Formula	Case	Functional	Remark	Log10 of the rate constant of crossing the barrier in s⁻¹ (from the adsorbed state, 300 °C)	Log10 of the rate constant of crossing the barrier in s⁻¹ (from the adsorbed state, 400 °C)
amorphous SiO2 with 4.1 × 10¹⁴ OH groups/cm²	reaction O-H* + SiMe4 → O-SiMe3* + CH4 (first ligand exchange), 1.45 nm² surface cell	transition-state theory on r2SCAN+rVV10	this method missed its lab check on barriers; one patch of a glass that a learned potential made; the reference surface relaxed to a lower form	-0.3	1.7